Simulation summary

wz-Al0.67Sc0.33N with a cation-site La concentration of 16.7% ((0001) film, ε_xx = ε_yy = -2%, single SQS cell (Al24Sc16La8N48), single ferroelectric domain) was studied in PBEsol (remark: not checked against measurements), where its piezoelectric stress constant e33 equals 2.13 C m⁻², its piezoelectric stress constant e31 equals -0.63 C m⁻², its piezoelectric stress constant e15 equals -0.89 C m⁻² and its effective piezoelectric stress coefficient e31,f of a clamped film equals -1.88 C m⁻².

Ge-alloyed polar Pca2₁ Hf0.5Zr0.5O2 with Ge on 3.12% of cation sites (cell and ions relaxed to zero stress, single Zr16Hf15GeO64 SQS cell, single-domain state, 1 along the long axis, 3 along P measured from the fluorite phase) was studied in PBEsol (remark: not checked against measurements), where its piezoelectric stress constant e33 equals -1.51 C m⁻², its piezoelectric stress constant e31 equals -1.80 C m⁻², its piezoelectric stress constant e32 equals -1.65 C m⁻², its piezoelectric stress constant e15 equals -0.30 C m⁻² and its piezoelectric stress constant e24 equals 0.78 C m⁻².

ZrO2 in space group Pca2₁ (No. 29) (coherently strained (111) film, -2% biaxial, single ferroelectric domain, 1-axis long, 3-axis parallel to the fluorite-referenced polarization) was studied in r2SCAN+rVV10 (remark: not checked against measurements), where its piezoelectric stress constant e33 equals -2.21 C m⁻², its piezoelectric stress constant e31 equals -1.28 C m⁻², its piezoelectric stress constant e32 equals -2.08 C m⁻², its piezoelectric stress constant e15 equals -0.17 C m⁻² and its piezoelectric stress constant e24 equals 0.75 C m⁻².

wurtzite AlN with Gd on 33.3% of the cation sites ((0001) film at -2% biaxial strain, one quasi-random Al32Gd16N48 cell, single domain) was studied in PBEsol (remark: not checked against measurements), where its piezoelectric stress constant e33 equals 1.39 C m⁻², its piezoelectric stress constant e31 equals -0.84 C m⁻², its piezoelectric stress constant e15 equals -0.66 C m⁻² and its effective piezoelectric stress coefficient e31,f of a clamped film equals -1.53 C m⁻².

wurtzite-type Al0.75Sc0.25N containing Ge at 6.25% of cation sites and charge-balancing cation vacancies at 2.08% of cation sites (fully relaxed, single Al32Sc12Ge3N48 SQS, single domain) was studied in PBEsol (remark: not checked against measurements), where its piezoelectric stress constant e33 equals 2.27 C m⁻², its piezoelectric stress constant e31 equals -0.59 C m⁻², its piezoelectric stress constant e15 equals -0.30 C m⁻² and its effective piezoelectric stress coefficient e31,f of a clamped film equals -1.78 C m⁻².

wurtzite AlN with La on 33.3% of the cation sites (stress-free, one quasi-random Al32La16N48 cell, single domain) was studied in r2SCAN (remark: not checked against measurements), where its piezoelectric stress constant e33 equals 1.08 C m⁻², its piezoelectric stress constant e31 equals -0.79 C m⁻², its piezoelectric stress constant e15 equals -0.77 C m⁻² and its effective piezoelectric stress coefficient e31,f of a clamped film equals -1.25 C m⁻².

Within HSE06, Ca-Ge co-doped wurtzite AlN with 16.7% Ca and 16.7% Ge on the cation sites (fully relaxed, single Al32Ca8Ge8N48 SQS, single domain) (remark: not checked against measurements) is found to have a piezoelectric stress constant e33 of 1.11 C m⁻², a piezoelectric stress constant e31 of -0.55 C m⁻², a piezoelectric stress constant e15 of -0.35 C m⁻² and an effective piezoelectric stress coefficient e31,f of a clamped film of -0.94 C m⁻².

Within r2SCAN+rVV10, Lu-doped polar orthorhombic Hf0.5Zr0.5O2 (Pca2₁) with Lu on 18.8% of cation sites and charge-compensating vacancies on 4.69% of O sites (cell and ions relaxed to zero stress, single Hf13Zr13Lu6O61 SQS cell, single-domain state, 1 along the long axis, 3 along P measured from the fluorite phase) (remark: not checked against measurements; the polar phase is strongly distorted) is found to have a piezoelectric stress constant e33 of -0.45 C m⁻², a piezoelectric stress constant e31 of 0.10 C m⁻², a piezoelectric stress constant e32 of -0.64 C m⁻², a piezoelectric stress constant e15 of 0.21 C m⁻² and a piezoelectric stress constant e24 of 0.77 C m⁻².

Within r2SCAN+rVV10, wurtzite Al0.83Sc0.17N with Gd on 8.33% of the cation sites (stress-free, one quasi-random Al36Sc8Gd4N48 cell, single domain) (remark: not checked against measurements) is found to have a piezoelectric stress constant e33 of 2.09 C m⁻², a piezoelectric stress constant e31 of -0.70 C m⁻², a piezoelectric stress constant e15 of -0.33 C m⁻² and an effective piezoelectric stress coefficient e31,f of a clamped film of -1.73 C m⁻².

Within PBEsol, polar orthorhombic (Pca21) HfO2 with Y on 6.25% of the cation sites and compensating vacancies on 1.56% of the O sites ((001) film at +3% biaxial strain, one quasi-random Hf30Y2O63 cell, single domain, axis 1 the long one and 3 along the polarization as counted from fluorite) (remark: not checked against measurements) is found to have a piezoelectric stress constant e33 of -2.51 C m⁻², a piezoelectric stress constant e31 of -4.24 C m⁻², a piezoelectric stress constant e32 of -2.31 C m⁻², a piezoelectric stress constant e15 of -0.84 C m⁻² and a piezoelectric stress constant e24 of 0.24 C m⁻².

Within LDA, polar Pca2₁ ZrO2 with cation-site fractions of 12.5% Y and 12.5% Ta (cell and ions relaxed to zero stress, single Zr24Y4Ta4O64 SQS cell, single-domain state, 1 along the long axis, 3 along P measured from the fluorite phase) (remark: not checked against measurements) is found to have a piezoelectric stress constant e33 of -1.90 C m⁻², a piezoelectric stress constant e31 of -1.35 C m⁻², a piezoelectric stress constant e32 of -1.64 C m⁻², a piezoelectric stress constant e15 of -0.18 C m⁻² and a piezoelectric stress constant e24 of 0.81 C m⁻².

Within LDA, polar orthorhombic (Pca21) HfO2 with Ce on 6.25% of the cation sites, with the dopants filling adjacent cation planes in turn, normal to the polar phase's b axis (stress-free, Hf30Ce2O64 cell, single domain, axis 1 the long one and 3 along the polarization as counted from fluorite) (remark: not checked against measurements) is found to have a piezoelectric stress constant e33 of -1.66 C m⁻², a piezoelectric stress constant e31 of -1.26 C m⁻², a piezoelectric stress constant e32 of -1.40 C m⁻², a piezoelectric stress constant e15 of -0.13 C m⁻² and a piezoelectric stress constant e24 of 0.71 C m⁻².